DFT results

Within r²SCAN with HSE06's opening, amorphous SiO2/largely crystalline HfO2 with a mixed oxide layer of 50% Sn and 50% Te (remark: a learned potential made the glass) is found to have a calculated bandgap (slab calculation) of 3.861 eV.
crystalline HfMoC2 on top of amorphous HfO2 was studied in r2SCAN (remark: a learned potential made the glass; this method failed its lab check), where its effective metal work function equals 4.033 eV.
Within r²SCAN+rVV10, tetragonal Sm2O2Te(102) on top of trigonal Ge2As2Te5(0001) is found to have an ideal work of separation of 0.45 J m⁻², a minimum atom–atom distance between film and substrate of 3.40 Å and an interface dipole Δ of -0.58 eV.
a tetragonal ZnSnP2(101)/tetragonal MgSiAs2(101) junction, coincidence cell 2 was studied in HSE06 (remark: not checked against measurements), where its ΔEv (film relative to the substrate) equals 0.15 eV and its ΔEc (film relative to the substrate) equals 0.12 eV.
4H-SiC(0001) contacted by Ti3AlC2 was studied in r²SCAN with HSE06 band edges (remark: this method failed its lab check), where its electron barrier height equals 1.15 eV and its hole barrier height equals 1.98 eV.
Within r2SCAN, TiPdGe on GaN(000-1) is found to have a specific interface energy γi of -0.05 J m⁻².
Within r²SCAN with HSE06 band edges, InAlAs2(001) contacted by CoSi2 (remark: this method failed a lab check: a barrier's change between two contacts on one III–V crystal; this method failed a lab check: a barrier's change between two nitrides or other such compounds on Si or Ge) is found to have an electron barrier height of 0.56 eV and a hole barrier height of 0.80 eV.
TiS on 4H-SiC(000-1) was studied in r2SCAN, where its specific interface energy γi equals 1.28 J m⁻².
Pt3Sn(111) deposited on polar orthorhombic hafnia-structured ZrO2(210) was studied in r²SCAN+rVV10 with HSE06 band edges, where its electron barrier height equals 2.64 eV.
Within HSE06+SOC, the In0.1875Ga0.8125As0.6875P0.3125/AlAs heterojunction on GaAs(001) is found to have a ΔEc (second layer relative to the first layer) of 0.102 eV, a ΔEv (first layer relative to the second layer) of 0.483 eV, a calculated bandgap of the first layer of 1.386 eV and a calculated bandgap of the second layer of 1.971 eV.
Within r²SCAN+rVV10, I4/mmm Pt2Si(101) on Cmcm Ta3N5(023) (remark: this method failed a lab check: work of separation) is found to have an ideal work of separation of 1.31 J m⁻².
aluminum replacing silicon at the interface of C54 TiSi2(311) on Si(111) (1.3·10¹⁴ at./cm²) was studied in HSE06 (remark: the contact is strongly strained; the reference site may not be converged; an idealized interface; the same calculation in r2SCAN failed its lab check), where its E_seg (from bulk Si) equals -1.55 eV, its E_seg (bulk C54-TiSi2 → interface) equals -0.55 eV and its dopant partitioning energy, C54-TiSi2 relative to Si equals -1.00 eV.
Nb3Ir on top of amorphous HfO2 was studied in r2SCAN (remark: a learned potential made the glass), where its work function of the separated electrode equals 3.842 eV and its unrelaxed W_sep equals 3.066 J m⁻².
cubic K2Te(111) on top of cubic PbS(100) was studied in r²SCAN+rVV10, where its ideal work of separation equals 0.35 J m⁻², its minimum atom–atom distance between film and substrate equals 3.12 Å and its interface dipole Δ equals -1.26 eV.
Within r²SCAN+rVV10 with HSE06 band edges, a monoclinic Ba2TiO4(001)/orthorhombic FeSi2(110) junction is found to have a ΔEv (film relative to the substrate) of -3.17 eV and a ΔEc (film relative to the substrate) of 0.97 eV.
Within r²SCAN+rVV10, Pm-3m VIr3(110) on R-3m SrCN2(01-12) (remark: this method failed a lab check: work of separation) is found to have an ideal work of separation of 1.83 J m⁻².
Within r²SCAN with HSE06 band edges, c-BN(001) contacted by RhSn2 (remark: this method failed its lab check) is found to have an electron barrier height of 3.72 eV and a hole barrier height of 2.06 eV.
Within r2SCAN, crystalline NbZrC2 on top of amorphous Al2O3, with 2 interfacial O atoms per nm² (remark: a learned potential made the glass; this method failed its lab check) is found to have an effective metal work function of 3.754 eV.
Within r²SCAN+rVV10 with dielectric-dependent hybrid r²SCAN band edges, a tetragonal ZnSnAs2(100)/tetragonal CdGeAs2(100) junction, coincidence cell 3 (remark: not checked against measurements) is found to have a ΔEv (film relative to the substrate) of 0.06 eV and a ΔEc (film relative to the substrate) of 0.23 eV.
Y3Ge5 on InP(001) was studied in r2SCAN, where its specific interface energy γi equals -0.28 J m⁻².
C in place of N at the interface of HfN(111) on GaN(0001) (2.85×10¹⁴ per cm²) was studied in r2SCAN (remark: the reference site may not be converged; a lone dopant may differ; an idealized interface; this method failed its lab check on Si and Ge), where its segregation energy from bulk GaN equals -1.90 eV, its segregation energy from bulk HfN equals 0.33 eV and its energy of partitioning from GaN into HfN equals -2.24 eV.
tetragonal TiSb2(110) on top of tetragonal SrCu2O2(100) was studied in r²SCAN+rVV10 (remark: this method failed a lab check: work of separation), where its ideal work of separation equals 1.15 J m⁻².
Within r²SCAN+rVV10, hexagonal LaZn5(0001) on top of hexagonal Ta2GaC(0001) is found to have an ideal work of separation of 4.36 J m⁻², a minimum atom–atom distance between film and substrate of 2.73 Å and a ΔΦ (film relative to the substrate) of -0.31 eV.
Within r2SCAN, the amorphous Mg0.7In0.3O1.15–Ge interface (remark: a learned potential made the glass; this method failed its lab check) is found to have an insulator density of 4.306 g/cm^3 and an insulator ε∞ of 3.421.